| crystal | space group | functional | remark | result |
|---|---|---|---|---|
| Rb3GaPb4 | Pmmn | r2SCAN | - | partial DOS of Ga 4s states at E_F per eV and Ga atom 0.038; partial DOS of Ga 4p states at E_F per eV and Ga atom 0.53; partial DOS of Pb 6s states at E_F per eV and Pb atom 0.031; partial DOS of Pb 6p states at E_F per eV and Pb atom 0.40 |
| Sm2Te4O11 | C2/c | r2SCAN | - | second-order elastic constant C11 157 GPa; second-order elastic constant C12 34.5 GPa; second-order elastic constant C13 38.6 GPa; second-order elastic constant C22 110 GPa; second-order elastic constant C23 41.7 GPa; second-order elastic constant C33 75.5 GPa |
| Pt2RhSb | P4/mmm | r2SCAN | - | DOS at the Fermi level 0.49 per eV per atom |
| Sc(OH)I2·5H2O | P-1 | r²SCAN+rVV10 | - | volume per atom 13 Å^3/atom |
| Sr3WN3 | P6_3/m | r2SCAN | metallic, and in good metals electrons carry most of the heat | B/G 1.85; longitudinal sound velocity 4.35 km/s; shear sound velocity 2.44 km/s; average sound velocity 2.71 km/s; θ_D 294 K; minimum lattice thermal conductivity 0.68 W/m·K |
| KTlSnTe2 | C2/m | r²SCAN+rVV10 | - | computed E_g^dir 0.92 eV; computed E_g^SOC 0.35 eV |
| C12H8CoCuN8O4 | C2/c | r²SCAN+rVV10 | - | volume per atom 12 Å^3/atom |
| Rb2AcBiSe4 | P2/m | HSE06 | - | computed band gap E_g 2.3 eV |